Simulation summary

Q: What does r2SCAN+rVV10 give for Hg2TlBr (space group Cmcm)?
A: The Hg 5d partial density of states at the Fermi level per eV per Hg atom is 0.002, the Tl 6s partial density of states at the Fermi level per eV per Tl atom is 0.005, the Tl 6p partial density of states at the Fermi level per eV per Tl atom is 0.089 and the Br 4p partial density of states at the Fermi level per eV per Br atom is 0.014.

Task: estimate the r2SCAN result for La2Pt4BiSb3 (space group P-4m2).
Answer: interband imaginary permittivity ε″ at 0.5 eV 70, interband imaginary permittivity ε″ at 0.75 eV 48, interband imaginary permittivity ε″ at 1 eV 26, interband imaginary permittivity ε″ at 1.25 eV 18, interband imaginary permittivity ε″ at 1.5 eV 19 and interband imaginary permittivity ε″ at 2 eV 17